First-principles data

We ran r2SCAN with HSE06 band edges on Nd replacing In in CrVO4-type indium phosphate (Cmcm) (in the growth that favours it most) and found that its formation energy in the +1 charge state with the Fermi level at the valence band maximum is 0.35 eV.